* BaCaGeBi (Pmmm, No. 47): DFT-r2SCAN formation energy per atom -0.61 eV atom⁻¹
* TlPdTiLi (F-43m, No. 216): PET-OMAD-S (machine-learned potential) formation energy per atom -0.32 eV atom⁻¹
* Sr4Mg2Sb3As (Cm): LAK (remark: doubtful: it includes the strain energy of another functional's geometry) formation energy per atom -1.01 eV atom⁻¹
* CsLiH4N2 (Pm): PET-OMAD-S (machine-learned potential) formation energy per atom -0.43 eV atom⁻¹
* barium molybdate (P2_1/m, No. 11): DFT-PBEsol formation energy per atom -2.59 eV atom⁻¹; vs experimental value: BaMoO4 (I41/a): formation enthalpy -372.4 kcal/mol (298 K)
* HfRuCu4 (F-43m): DFT-r2SCAN formation energy per atom -0.13 eV atom⁻¹
* B4PAs2Sb (Pmm2, No. 25): PBEsol+D3(BJ) formation energy per atom 0.02 eV atom⁻¹
* AlAu2Ta (P6_3/mmc, No. 194): DFT-PBEsol formation energy per atom -0.05 eV atom⁻¹
* ZrInLiSe3 (P2_1/m, No. 11): optB88-vdW (remark: doubtful: it includes the strain energy of another functional's geometry) formation energy per atom -1.10 eV atom⁻¹
* CdMgTeS (Cm, No. 8): r²SCAN+D3(BJ) (remark: doubtful: it includes the strain energy of another functional's geometry) formation energy per atom -1.02 eV atom⁻¹
* GaScMg3O6 (R3m, No. 160): DFT-HSE06 (remark: doubtful: it includes the strain energy of another functional's geometry) formation energy per atom -2.83 eV atom⁻¹
* ZnSn2CdTe4 (C2/m, No. 12): r²SCAN+SOC (remark: doubtful: it includes the strain energy of another functional's geometry) formation energy per atom -0.27 eV atom⁻¹
* A15 Mo3Pt (Pm-3n): DFT-PBEsol formation energy per atom -0.12 eV atom⁻¹
* CsRb2Au3As2 (R-3m): DFT-HSE06 (remark: doubtful: it includes the strain energy of another functional's geometry) formation energy per atom -0.55 eV atom⁻¹
* CsRbK2CdAs2 (R3m): DFT-HSE06 formation energy per atom -0.46 eV atom⁻¹
* TaNbCu3Ru3 (P4mm): DFT-PBEsol formation energy per atom -0.04 eV atom⁻¹
* Hg2Cd2SSe2Te (Amm2, No. 38): TM (remark: doubtful: it includes the strain energy of another functional's geometry) formation energy per atom -0.27 eV atom⁻¹
* Ir2ZrSc (Cmmm, No. 65): MACE-MPA-0 (machine-learned potential) (remark: doubtful: it relaxed to a cell whose proportions differ from the given one's by over 8%) formation energy per atom -0.91 eV atom⁻¹
* In3As2S (P-3m1, No. 164): SevenNet-l3i5 (machine-learned potential) formation energy per atom -0.20 eV atom⁻¹
* Lu3CuO6 (P-1): SevenNet-l3i5 (machine-learned potential) formation energy per atom -2.88 eV atom⁻¹
* ZrTaGa (P4/nmm): DFT-PBEsol formation energy per atom -0.42 eV atom⁻¹
* Bi2In2S5 (P-3m1, No. 164): vdW-DF-C09 formation energy per atom -0.59 eV atom⁻¹
* Ag2V (P6/mmm, No. 191): DFT-HSE06 (remark: not the ground state; doubtful: it includes the strain energy of another functional's geometry) formation energy per atom 0.55 eV atom⁻¹
* In5PAs4 (I-4m2, No. 119): DFT-PBEsol formation energy per atom -0.19 eV atom⁻¹
* BaSb2O4 (R-3m, No. 166): r²SCAN+D3(BJ) formation energy per atom -1.78 eV atom⁻¹
* Li2NaSeCl (I4mm, No. 107): DFT (LDA) formation energy per atom -1.43 eV atom⁻¹
* CuNiSr2Sb2 (P-6m2, No. 187): DFT-PBEsol formation energy per atom -0.67 eV atom⁻¹
* SnCdBeSiP4 (I-4, No. 82): DFT-PBEsol formation energy per atom -0.17 eV atom⁻¹
* NaK2As (F-43m, No. 216): DFT-PBEsol formation energy per atom -0.32 eV atom⁻¹
* Pt3BaP (P4mm, No. 99): DFT-r2SCAN formation energy per atom -0.85 eV atom⁻¹
* cadmium metaborate (Cccm, No. 66): SCAN+rVV10 formation energy per atom -2.21 eV atom⁻¹
* SnAg2Ba (R-3m, No. 166): WC formation energy per atom -0.34 eV atom⁻¹